Simulation summary

| formula | symmetry | theory | mean energy of a set of vacancies [eV] |
|---|---|---|---|
| Sr3Ni4Zn4 | I-43m | r²SCAN | 1.06 |
| YAl2Si2 | P-3m1 | r²SCAN | 0.96 |
| Co13Ni16 | I-43m | r²SCAN | 1.24 |
| Hf3Ge2 | P4/mbm | r²SCAN | 2.50 |